First-principles data

According to HSEsol+SOC, the (010) surface of PtAg (space group Pmmn) (11.8 Å film) (remark: doubtful: the cells may differ in a second way, such as a distortion that only some of them made, so their differences needn't come from the stated change) has a density of states within about 0.2 eV of the Fermi level of 0.387 states/eV per atom.
According to DFT (PBEsol), SmSF(100) (space group P4/nmm) (film 5.8 angstroms in thickness) has a mean distance to the nearest neighbour of 2.486 Å, a distance between the film's outermost nuclei of 5.882 Å and a shortest distance between two atoms of 2.250 Å.